Formula; Symmetry; Method; Cell volume per atom [A^3/atom]
zirconium cobalt boride (Zr2Co6B); Fm-3m; SevenNet-0 (machine-learned potential); 12.4